Simulation summary

crystal, space group, system, theory, remark, result
3R-NbS2, #160, "2D sheet, 2 layers", LDA, -, "near-Fermi-level density of states (DOS, window half-width ≈ 0.2 eV) 0.838 states/eV per atom"
Nb2C, Pnma, "(100) surface, 21.7 Å film", optB88-vdW, -, "near-Fermi-level density of states (DOS, window half-width ≈ 0.2 eV) 0.547 states/eV per atom"
TiGeSi, -, "(001)-cut slab, about 9 Å thick (on the ordered crystal's own axes)", PBEsol, -, "near-Fermi-level density of states (DOS, window half-width ≈ 0.2 eV) 0.805 states/eV per atom"
In, Im-3m, "(110) surface, 13.5 Å film", PBE, doubtful, "near-Fermi-level density of states (DOS, window half-width ≈ 0.2 eV) 0.532 states/eV per atom"
MgFe2O3, I4/mmm, "(001) surface, 19.3 Å film", PBE, -, "near-Fermi-level density of states (DOS, window half-width ≈ 0.2 eV) 0.479 states/eV per atom; electron spin polarization in an energy window around EF -87.92 %; maximum local spin moment 3.567 μB"
1T-VTe2, -, "2D sheet, 1 layer", LDA, -, "near-Fermi-level density of states (DOS, window half-width ≈ 0.2 eV) 0.864 states/eV per atom; electron spin polarization in an energy window around EF -12.73 %; maximum local spin moment 0.250 μB"
(11-20) hR6-CaSi2 surface, -, 9.7 Å film, PBE, -, "near-Fermi-level density of states (DOS, window half-width ≈ 0.2 eV) 0.347 states/eV per atom"
(11-20) Al4P2S3 surface, #187, 15.1 Å film, PBE, -, "near-Fermi-level density of states (DOS, window half-width ≈ 0.2 eV) 0.149 states/eV per atom"
NaAuPb, #69, -, r2SCAN+rVV10+SOC, -, "near-Fermi-level density of states (DOS, window half-width ≈ 0.2 eV) 0.285 states/eV per atom"
(110) Heusler LiAg2Sn surface, -, 9.3 Å film, PBEsol, -, "near-Fermi-level density of states (DOS, window half-width ≈ 0.2 eV) 0.286 states/eV per atom"
(110) MnZn surface, #221, 4.2 Å film, LDA, not the ground state, "near-Fermi-level density of states (DOS, window half-width ≈ 0.2 eV) 1.132 states/eV per atom; electron spin polarization in an energy window around EF -60.10 %; maximum local spin moment 2.810 μB"
(001) CsSeO4 surface, #141, 14.6 Å film, PBEsol, -, "near-Fermi-level density of states (DOS, window half-width ≈ 0.2 eV) 1.346 states/eV per atom"
V2HfTa2C5, #44, -, PBE, -, "near-Fermi-level density of states (DOS, window half-width ≈ 0.2 eV) 0.427 states/eV per atom"
HfTaNbC3, I4mm, "(110) surface, 6.8 Å film", rSCAN, -, "near-Fermi-level density of states (DOS, window half-width ≈ 0.2 eV) 0.219 states/eV per atom"
PdNiGe2, #26, -, r²SCAN, -, "near-Fermi-level density of states (DOS, window half-width ≈ 0.2 eV) 0.273 states/eV per atom"
(10-10) h-ZrRuP surface, -, 11.1 Å film, PBEsol, -, "near-Fermi-level density of states (DOS, window half-width ≈ 0.2 eV) 0.691 states/eV per atom"
(101) Na2Au surface, #140, 11.0 Å film, LDA, -, "near-Fermi-level density of states (DOS, window half-width ≈ 0.2 eV) 0.309 states/eV per atom"
MoNiSi, #216, -, BLYP, -, "near-Fermi-level density of states (DOS, window half-width ≈ 0.2 eV) 1.122 states/eV per atom; mean magnitude of the group velocity on the Fermi surface 1.997 10⁵ m/s; electron spin polarization in an energy window around EF 16.34 %; maximum local spin moment 0.939 μB"
(11-20) Nb2CN surface, #156, 4.9 Å film, PW91, -, "near-Fermi-level density of states (DOS, window half-width ≈ 0.2 eV) 0.360 states/eV per atom"
FeCoB, #69, -, LDA, -, "near-Fermi-level density of states (DOS, window half-width ≈ 0.2 eV) 0.912 states/eV per atom; electron spin polarization in an energy window around EF -21.50 %; maximum local spin moment 1.730 μB"
(100) KNi2Se2 surface, #139, 7.8 Å film, BLYP, -, "near-Fermi-level density of states (DOS, window half-width ≈ 0.2 eV) 1.329 states/eV per atom"
(001) TiN surface, -, 10.4 Å film, LDA, -, "near-Fermi-level density of states (DOS, window half-width ≈ 0.2 eV) 0.409 states/eV per atom"
(010) Ta3CN2 surface, #38, 13.8 Å film, PBE, -, "near-Fermi-level density of states (DOS, window half-width ≈ 0.2 eV) 0.370 states/eV per atom"
(11-20) Si3C surface, #156, 10.1 Å film, LDA, -, "near-Fermi-level density of states (DOS, window half-width ≈ 0.2 eV) 0.144 states/eV per atom"